DFT results

Q: What does optB88-vdW give for TiGaCl6 (space group R3)?
A: The largest local spin magnetic moment μ_spin is 0.723 Bohr magnetons.

Q: What does r2SCAN give for galaxite (manganese aluminum oxide)?
A: The largest local spin magnetic moment μ_spin is 4.440 Bohr magnetons.
Experimentally, it has an ordered moment of 3.91 μB (cubic, for Mn, 4.2 K).

Q: What does r2SCAN give for MoLiRb₂F₆ (space group Fm3̄m) (on the lattice of Cs2LiMoF6)?
A: The largest local spin magnetic moment μ_spin is 2.507 Bohr magnetons.

Q: What does PBE+U give for Eu3Pd7C2 (space group R-3m)?
A: The largest local spin magnetic moment μ_spin is 6.750 Bohr magnetons.